First-principles data

We ran r2SCAN+U on the (0001) surface of CaMoF6 (R-3) (ending in 3 F over Mo and, on the other side, ending in Ca over 3 F) and found that its mean surface energy is 0.55 J/m², its filled surface states above valence top is 0.44 eV and its mean tensile surface stress averaged over directions is -0.9 N/m.

When Sr2Cu3O5 (Cmmm) is calculated with r2SCAN meta-GGA, the nearest neighbours (Cu–O) is 1.89 Å and the nearest neighbours (Sr–O) is 2.62 Å.

We ran HSE06 hybrid DFT on calcium on the tin site in Ca5Sn2As6 (Pbam) (remark: further charges may be stable) and found that its transition level above valence band (0/-2) is 0.36 eV and its transition level below conduction band (0/-2) is 0.44 eV.

When neodymium on the gallium site in huntite-type neodymium gallium borate is calculated with r2SCAN with HSE06 band edges, the emission width at 300 K (electron capture at charge +1) is 0.86 eV.